First-principles data

| formula | system | theory | remark | strongest-binding-site segregation energy, relative to the most stable site in bulk Cu (negative if bound) [eV] |
|---|---|---|---|---|
| Ni at the Σ7 (321)[-111] symmetric tilt grain boundary in fcc Cu | 1.05 solute atoms per nm² | RPBE | the same calculation in r2SCAN missed its lab check; the solute's site lies off the boundary plane | 0.01 |